According to r²SCAN+rVV10, Na4Sr3As4 (Immm) has a mean electron mass of 0.54 electron masses. At the r²SCAN level, Hf2ON2 (P2/c) shows a mean electron mass of 1.30 electron masses. According to r²SCAN+rVV10, PBr7 (Pnma) has a mean electron mass of 1.40 electron masses. At the r²SCAN level, Ba3WO6 (P-1) shows a mean electron mass of 0.98 electron masses. At the r²SCAN level, GaLiF4 (No. 65) shows a mean electron mass of 0.64 electron masses. According to r²SCAN+rVV10, C10H13ClN2O4 (No. 4) has a mean electron mass of 11.00 electron masses. At the r²SCAN+rVV10 level, BeKRbI4 (No. 11) shows a mean electron mass of 0.41 electron masses. At the r²SCAN+rVV10 level, C29H35NO6 (No. 1) shows a mean electron mass of 18.00 electron masses. According to r²SCAN, Fe2TlS2 (No. 63) has a mean electron mass of 2.20 electron masses. According to r²SCAN+U+rVV10, Ni2HgBr6 (No. 162) has a mean electron mass of 20.00 electron masses. At the r²SCAN+U level, Fe2Sr2O5 (No. 46) shows a mean electron mass of 14.00 electron masses. According to r²SCAN+U, CuMnF6 (R-3) has a mean electron mass of 4.30 electron masses. According to r²SCAN+rVV10, La2SiCl2 (No. 166) has a mean electron mass of 0.43 electron masses. According to r²SCAN, PdCuK2F6 (No. 139) has a mean electron mass of 2.40 electron masses. According to r²SCAN+rVV10, MoWTe3Se (No. 156) has a mean electron mass of 0.68 electron masses. At the r²SCAN+rVV10 level, Ca2TeBr2 (No. 164) shows a mean electron mass of 0.56 electron masses.